| Crystal | Case | Method | Remark | Result |
|---|---|---|---|---|
| amorphous Si<sub>3</sub>N<sub>4</sub> with surface densities of 4.3 NH<sub>2</sub> and 4.3 NH per nm² | reaction [C6H4S]H* + RuO4 → [C6H4S]ORuO2(OH)* at a full inhibitor layer of benzenethiol (bound by PhSH + NH2* → C6H5S* + NH3; 3.4 per nm²), 1.16 nm² supercell, gas pressure 10 Pa | transition-state theory on HSE06-D3(BJ)//r2SCAN+rVV10 | not checked against measurements; its edge-sharing tetrahedra may be unusually reactive; one patch of a glass that a learned potential made; the slab has a lower form; with estimated vibrations | Arrhenius activation energy of the reaction from the adsorbed state at 250 °C 0.66 eV; log k (base 10, k in s⁻¹) for the surface reaction from the adsorbed state at 250 °C 5.6; log10 of the back-reaction rate constant in s⁻¹ at 250 °C -12.3; log10 of the probability of reaction per gas-surface collision at 250 °C -7.4 |
| Si0.5Ge0.5(100)-(2×1), with one H on each dimer atom | reaction PH3 → PH2* + H* (opening one of the surface's Si-Ge bonds), 1.22 nm² cell, gas at 10 Pa | transition-state theory on HSE06-D3(BJ)//r2SCAN+rVV10 | r2SCAN+rVV10 missed its lab check on sticking probabilities; one random arrangement of the alloy | Arrhenius activation energy of the reaction from the adsorbed state at 250 °C 1.54 eV; log k (base 10, k in s⁻¹) for the surface reaction from the adsorbed state at 250 °C -3.8; log10 of the back-reaction rate constant in s⁻¹ at 250 °C -2.9; log10 of the site-normalized forward reaction rate in s⁻¹ at 250 °C, treating the reaction as irreversible -11.3 |
| amorphous SiO<sub>2</sub> with 4.1 OH/nm² | reaction O-H* + Hf(NMe2)4 → O-Hf(NMe2)3* + HNMe2 (Hf(NMe2)4 = tetrakis(dimethylamido)hafnium) at a full inhibitor layer of 1,3-diisopropylimidazol-2-ylidene (bound by IiPr + H* → C9H17N2*; 0.7 per nm²), 1.45 nm² supercell, gas pressure 10 Pa | transition-state theory on HSE06-D3(BJ)//r2SCAN+rVV10 | not checked against measurements; from a constrained structure, not a true saddle; one patch of a glass that a learned potential made; the slab has a lower form; with estimated vibrations | Arrhenius activation energy of the reaction from the adsorbed state at 250 °C 0.22 eV; log k (base 10, k in s⁻¹) for the surface reaction from the adsorbed state at 250 °C 10.9; log10 of the back-reaction rate constant in s⁻¹ at 250 °C 2.6; log10 of the probability of reaction per gas-surface collision at 250 °C 0.0 |
| amorphous HfO<sub>2</sub> with 6.7 OH/nm² | reaction O-H* + HfCp(NMe2)3 → O-Hf(C5H5)(NMe2)2* + HNMe2 (HfCp(NMe2)3 = (cyclopentadienyl)tris(dimethylamido)hafnium) at a full inhibitor layer of (dimethylamino)trimethylsilane (bound by SiMe3(NMe2) + H* → SiC3H9* + C2H7N; 2.5 per nm²), less one molecule per cell,, 1.19 nm² supercell, gas pressure 10 Pa | transition-state theory on optB88-vdW//r2SCAN+rVV10 | not checked against measurements; one patch of a glass that a learned potential made; with estimated vibrations | Arrhenius activation energy of the reaction from the adsorbed state at 250 °C 0.63 eV; log k (base 10, k in s⁻¹) for the surface reaction from the adsorbed state at 250 °C 4.3; log10 of the probability of reaction per gas-surface collision at 250 °C -5.6 |
| clean molybdenum (110) surface | reaction MoO2Cl2 → MoOCl2* + O* at a full inhibitor layer of butylamine (bound by BuNH2 → C4H10N* + ½ H2; 5.9 per nm²), less one molecule per cell,, 1.54 nm² supercell, gas pressure 10 Pa | transition-state theory on rev-vdW-DF2//r2SCAN+rVV10 | not checked against measurements; from a constrained structure, not a true saddle; the adsorbed precursor is ionized, so this holds only at about one per cell; the top may be a constrained point on the way into the layer; with estimated vibrations | Arrhenius activation energy of the reaction from the adsorbed state at 400 °C 0.36 eV; log k (base 10, k in s⁻¹) for the surface reaction from the adsorbed state at 400 °C 9.4 |
| amorphous Al2O3 with 7.2 OH per nm² | reaction O-H* + Ru(EtCp)2 → O-Ru(EtCp)* + EtCpH (Ru(EtCp)2 = bis(ethylcyclopentadienyl)ruthenium) at a full inhibitor layer of acetic acid (bound by AcOH + OH* → C2H3O2* + H2O; 5.4 per nm²), less one molecule per cell,, 1.11 nm² cell, gas at 10 Pa | transition-state theory on HSE06-D3(BJ)//r2SCAN+rVV10 | not checked against measurements; from a constrained structure, not a true saddle; one patch of a glass that a learned potential made; the reference layer relaxed to a lower form; the slab has a lower form; with estimated vibrations | Arrhenius activation energy of the reaction from the adsorbed state at 250 °C 2.83 eV; log k (base 10, k in s⁻¹) for the surface reaction from the adsorbed state at 250 °C -15.4; log10 of the back-reaction rate constant in s⁻¹ at 250 °C 7.6; log10 of the probability of reaction per gas-surface collision at 250 °C -25.7 |
| bare W(110) | reaction MoCl5 → MoCl4* + Cl* at a full inhibitor layer of p-toluidine (bound by toluidine → C7H8N* + ½ H2; 2.0 per nm²), 1.48 nm² cell, gas at 10 Pa | transition-state theory on rev-vdW-DF2//r2SCAN+rVV10 | not checked against measurements; each molecule is taken to wait as the bound ion; the adsorbed precursor is ionized, so this holds only at about one per cell; the inhibitors move aside, over an unknown barrier; with estimated vibrations | Arrhenius activation energy of the reaction from the adsorbed state at 400 °C 2.84 eV; log k (base 10, k in s⁻¹) for the surface reaction from the adsorbed state at 400 °C -9.9; log10 of the site-normalized forward reaction rate in s⁻¹ at 400 °C, treating the reaction as irreversible -9.9 |
| clean ruthenium (0001) surface | reaction HfCl4 → HfCl4* (between the inhibitors) at a full inhibitor layer of butanal (bound by butanal → C4H7O* + ½ H2; 3.8 per nm²), 1.57 nm² supercell, gas pressure 10 Pa | transition-state theory on optB88-vdW//r2SCAN+rVV10 | not checked against measurements; from a constrained structure, not a true saddle; the inhibitors move aside, over an unknown barrier; the top may be a constrained point on the way into the layer; with estimated vibrations | Arrhenius activation energy of the reaction from the adsorbed state at 250 °C 0.09 eV; log k (base 10, k in s⁻¹) for the surface reaction from the adsorbed state at 250 °C 11.2; log10 of the back-reaction rate constant in s⁻¹ at 250 °C -7.4; log10 of the probability of reaction per gas-surface collision at 250 °C -0.7 |
| bare TiN(100) | reaction [C2H3O2]* + MoO2Cl2 → Cl* + [C2H3O2]MoO2Cl* at a full inhibitor layer of acetic acid (bound by AcOH → C2H3O2* + ½ H2; 5.6 per nm²), 1.78 nm² cell, gas at 10 Pa | transition-state theory on r2SCAN+rVV10 | not checked against measurements; from a constrained structure, not a true saddle; the adsorbed precursor is ionized, so this holds only at about one per cell; with estimated vibrations | Arrhenius activation energy of the reaction from the adsorbed state at 400 °C 0.94 eV; log10 A (s⁻¹), reaction from the adsorbed state, 400 °C 10.5; log k (base 10, k in s⁻¹) for the surface reaction from the adsorbed state at 400 °C 3.5; log10 of the site-normalized forward reaction rate in s⁻¹ at 400 °C, treating the reaction as irreversible -3.8 |
| disordered RuO2 layer on Ru(0001), with 3.8 OH per nm² (a model of ruthenium's native oxide) | reaction [C4H9S]* + Ru(tmm)(CO)3 → [C4H9S]Ru(tmm)(CO)2* + CO (Ru(tmm)(CO)3 = tricarbonyl(trimethylenemethane)ruthenium) at a full inhibitor layer of butanethiol (bound by BuSH + OH* → C4H9S* + H2O; 3.8 per nm²), 1.57 nm² cell, gas at 10 Pa | transition-state theory on optB88-vdW//r2SCAN+rVV10 | not checked against measurements; its electronic state is in doubt; one patch of a glass that a learned potential made; with estimated vibrations | Arrhenius activation energy of the reaction from the adsorbed state at 250 °C 1.78 eV; log k (base 10, k in s⁻¹) for the surface reaction from the adsorbed state at 250 °C -4.7; log10 of the back-reaction rate constant in s⁻¹ at 250 °C 11.8; log10 of the probability of reaction per gas-surface collision at 250 °C -15.7 |
| amorphous Ta<sub>2</sub>O<sub>5</sub> with 4.7 OH/nm² | reaction Ru(tmm)(CO)3 → Ru(tmm)(CO)2* + CO (Ru(tmm)(CO)3 = tricarbonyl(trimethylenemethane)ruthenium) at a full inhibitor layer of (dimethylamino)trimethylsilane (bound by SiMe3(NMe2) + H* → SiC3H9* + C2H7N; 3.9 per nm²), less one molecule per cell,, 1.27 nm² supercell, gas pressure 10 Pa | transition-state theory on ωB97M-V//r2SCAN+rVV10 | not checked against measurements; one patch of a glass that a learned potential made; the slab has a lower form; with estimated vibrations | Arrhenius activation energy of the reaction from the adsorbed state at 250 °C 1.84 eV; log k (base 10, k in s⁻¹) for the surface reaction from the adsorbed state at 250 °C -4.9; log10 of the back-reaction rate constant in s⁻¹ at 250 °C 9.4; log10 of the probability of reaction per gas-surface collision at 250 °C -18.6 |
| hydroxylated m-ZrO<sub>2</sub>(-111), bridging OH coverage 4.5 nm⁻² | reaction O-H* + MoO2Cl2 → O-MoO2Cl* + HCl at a full inhibitor layer of bis(dimethylamino)dimethylsilane (bound by SiMe2(NMe2)2 + H* → SiC4H12N* + C2H7N; 2.3 per nm²), 1.33 nm² supercell, gas pressure 10 Pa | transition-state theory on rev-vdW-DF2//r2SCAN+rVV10 | not checked against measurements; an unconfirmed saddle; the reference layer relaxed to a lower form; with estimated vibrations | Arrhenius activation energy of the reaction from the adsorbed state at 400 °C 1.99 eV; log k (base 10, k in s⁻¹) for the surface reaction from the adsorbed state at 400 °C -3.9; log10 of the probability of reaction per gas-surface collision at 400 °C -19.3 |
| amorphous TiO<sub>2</sub> with 4.1 OH/nm² | reaction C6H11O* + H2 → C6H12O + H* at a full inhibitor layer of 3-hexyne (bound by hexyne + H* → C6H11*; 2.7 per nm²), 1.46 nm² supercell, gas pressure 10 Pa | transition-state theory on r2SCAN+rVV10 | this method missed its lab check on layers' densities and losses; one patch of a glass that a learned potential made | Arrhenius activation energy of the reaction from the adsorbed state at 250 °C 1.48 eV; log10 A (s⁻¹), reaction from the adsorbed state, 250 °C 10.1; log k (base 10, k in s⁻¹) for the surface reaction from the adsorbed state at 250 °C -4.2; log10 of the back-reaction rate constant in s⁻¹ at 250 °C 11.6; Arrhenius activation energy for desorption of the gaseous product at 250 °C 0.79 eV; log10 A (s⁻¹) for desorption of the gaseous product at 250 °C 18.1 |